Simulation summary

1. SnPbSi6 (P-42m): PET-OMAD-S (machine-learned potential) bulk modulus K 69 GPa
2. Ag2ZnGeS4 (Pc): PET-OMAD-S+D3(BJ) (machine-learned potential) bulk modulus K 73 GPa
3. ordered In<sub>0.5</sub>Ga<sub>0.5</sub>Se (Pmn2<sub>1</sub>, No. 31): PBEsol bulk modulus K 34 GPa
4. Cu<sub>2</sub>PtNi (Pmmm, No. 47): PBEsol bulk modulus K 208 GPa